When Cs10CaSn12 (I-43m) is calculated with r2SCAN, the ΔEf is -0.42 eV atom⁻¹.
When La₄Cu (I4/m) is calculated with r2SCAN, the La 5d contribution to N(EF) in states per eV per La atom is 0.97, the La 4f contribution to N(EF) in states per eV per La atom is 0.11 and the Cu 3d contribution to N(EF) in states per eV per Cu atom is 0.15.